{"formula": "Y3Ti5CdSi6", "sg": "P31m", "xc": "GGA-PBEsol", "density of states N(E) averaged over approximately EF ± 0.4 eV [states/eV per atom]": 0.768, "spin polarisation in the vicinity of the Fermi level [%]": -0.60, "largest atomic spin magnetic moment [Bohr magnetons]": 0.534, "ΔH_mix relative to YTi2Si2 (P-3m1) and YCd2Si2 (P-3m1) [meV/atom]": -4.096}
{"formula": "Zr3WMo2N6", "sg": "R3", "case": "substitutional hafnium impurity at the zirconium site (site 2 of 3), 16.7% Hf", "xc": "r2SCAN+SOC", "density of states N(E) averaged over approximately EF ± 0.4 eV [states/eV per atom]": 0.248}
{"formula": "VCoSi", "sg": "Pnma", "xc": "r²SCAN", "density of states N(E) averaged over approximately EF ± 0.4 eV [states/eV per atom]": 0.618}
{"formula": "LiAg", "sg": "P4/mmm", "xc": "GGA-PBEsol", "remark": "doubtful", "density of states N(E) averaged over approximately EF ± 0.4 eV [states/eV per atom]": 0.266}